Calculated properties

PBE+U predicts that barium yttrium vanadium oxide (BaYV2O6) (space group P-1) has a formation energy of -3.05 eV per atom.

DFT (PBE) gives mercury zinc telluride (HgZn3Te4) (space group P3m1) a formation energy of -0.30 eV per atom.

optB88-vdW gives calcium lanthanum germanide (Ca3LaGe8) (space group P-4m2) a formation energy of -0.46 eV per atom.

SevenNet-l3i5 (machine-learned potential) predicts that iridium cobalt nickel silicide (IrCo2NiSi8) (space group R3m) has a formation energy of -0.47 eV per atom.